Si0.5Ge0.5(100)(2×1) surface with one hydrogen atom bonded to each end of every dimer, surface Si atom (bonded to Si and 2 Ge, and to O of the adsorbate; level with the adsorbate-free surface's top heavy atom) beside reacted HCHO (turned into CH3O (with H from the slab, on Si)), adsorbed at an areal density of 0.82/nm²
functional: r2SCAN on r2SCAN+rVV10 geometries
remark: one random arrangement of the alloy; other products may be lower
Bader charge of Si (ground state): 1.09 e
Bader charge of Si (with the core hole, counting its charge): 0.22 e

β-Si3N4 (10-10) surface without adsorbates, surface Si atom (bonded to 3 N; 0.2 Å below the adsorbate-free surface's top heavy atom; Si-N 1.64 to 1.68 Å) beside reacted SiCl4 (split into Cl2Si (on N) and 2 × Cl (on Si)), adsorbed at an areal density of 0.76/nm²
functional: r2SCAN on r2SCAN+rVV10 geometries
remark: other products may be lower
Bader charge of Si (ground state): 2.96 e
Bader charge of Si (with the core hole, counting its charge): 2.79 e